We ran PBEsol against the same structure on orthorhombic TiNiGe [Pnma] (compare: structure) and found that its PBEsol energy relative to the lower-energy structure in its trial report is -5 meV atom⁻¹.